Calculated properties

When the point defect V(O) in Cd2BeO3 (Cmc21, orthorhombic) (Wyck. 4a, frac. coords. 0 0.41 0.16) is calculated with r²SCAN with HSE06 band edges (remark: further charges may be stable), the transition level below conduction band (+2/+1) is 0.30 eV and the transition level below conduction band (+1/0) is 0.18 eV.
We ran r²SCAN with HSE06 band edges on interstitial O in monoclinic ZrO2 (P21/c) and found that its transition level below conduction band (+2/+1) is 4.35 eV.